DFT results

Within HSE, CuGaPt₄ in No. 12 is found to have a calculated E_gap of 0.00 eV.